First-principles data

## Mg4W3Mo3O16 (P3m1), compare: mixture
PBEsol against the same mixture relaxed again results
formation energy with respect to competing phases (PBEsol): 2 meV per atom

## LaNiC (P42/mmc), compare: mixture
PBEsol against the same mixture relaxed again results
formation energy with respect to competing phases (PBEsol): 20 meV per atom